{"compound": "the reaction RuCl4* + Si(CH3)3* → RuCl3* + SiCl(CH3)3* on Ru(0001)", "method": "r2SCAN+rVV10//rev-vdW-DF2", "remark": "this method puts whole depositions too far uphill", "reaction energy for separately adsorbed reactants and products [eV]": 1.50}
{"compound": "N2H4 adsorbed on Si(100)-(2×1), with one H on each dimer atom", "system": "coverage 0.85 per nm², intact", "method": "r2SCAN+rVV10", "shortest non-bonded adsorbate H to surface H distance [Å]": 2.19, "largest change in d(N–H) from the free to the adsorbed molecule [Å]": 0.006, "largest change in N–N bond distance upon adsorption [Å]": -0.002}
{"compound": "Mo(110), with half a layer of O in threefold hollows (2×1)", "system": "Cl atom (bonded to Ti, and to Mo of the surface) of intact adsorbed TiCl4, coverage 0.89 per nm²", "method": "PBEsol ΔSCF on r2SCAN+rVV10 geometries", "remark": "not checked against measurements; partly dissociated, with a bond stretched by over 18%; at best metastable, as a reacted form is lower", "Cl 2p3/2 XPS chemical shift referenced to Cl bonded to Ti in the free TiCl4 molecule after addition of the adsorbate-free surface's work function [eV]": -2.00}
{"compound": "CH3CHO adsorbate on the Al/Rh-terminated RhAl(110) facet", "method": "rev-vdW-DF2", "shortest C-Rh distance (adsorbate C, surface Rh) [Å]": 2.16, "shortest O-Al distance (adsorbate O, surface Al) [Å]": 1.84, "shortest O-Rh distance (adsorbate O, surface Rh) [Å]": 2.34, "d_max(C-H) within the adsorbate [Å]": 1.11, "internal C-C bond length of the adsorbate [Å]": 1.51, "d_C–O of the adsorbed species [Å]": 1.41}
{"compound": "the aqueous equilibrium N2H5⁺ ⇌ N2H4 + H⁺", "system": "ligand, in any protonation state: hydrazine", "method": "PBE0-D3(BJ)/SMD//B3LYP-D4 with 12 explicit outer waters", "remark": "the method's mean absolute error on like measurements is 1.6 log units", "pK_a at 25 °C": 5.6}
{"compound": "elementary step AlH3F* + TiF3* → TiHF3* + AlH2F* on the Al-terminated (110) surface of γ-TiAl", "method": "RPBE//rev-vdW-DF2", "remark": "this method puts whole depositions too far uphill; a bond is so stretched that an adsorbate may be little more than its pieces; may include the slab's own magnetism", "reaction energy for separately adsorbed reactants and products [eV]": -0.27}
{"compound": "Si–N bond cleavage by HF together with H3O⁺ in the silicon nitride cluster model Si(OH)3-NHSiF3 in aqueous solution", "system": "3 additional explicit water molecules, 1 M preassociated etchant, associative pathway", "method": "r2SCAN-D4/SMD//B3LYP-D4", "remark": "this method missed its lab check; the change with temperature is unreliable; ωB97M-V's Si-N barriers are far below those from measured etch rates", "log10 of the Eyring rate constant per bond (s⁻¹) at 80 °C and 1 M preassociated etchant": 3.7}
{"compound": "the reaction Rh(hfac)* → Rh* + hfac* on Rh(111)", "system": "hfac: hexafluoroacetylacetonate", "method": "harmonic transition-state theory on optB88-vdW//rev-vdW-DF2", "remark": "the same calculation in rev-vdW-DF2 missed its lab check on barriers", "log10(k1/s⁻¹), forward step, T = 200 °C": 7.7, "log10(k1/s⁻¹), forward step, T = 300 °C": 8.5, "log10(k1/s⁻¹), forward step, T = 400 °C": 9.0, "log10 of the reverse rate coefficient in s⁻¹ per surface site at 300 °C, for unit coverages of the reacting species": 10.2}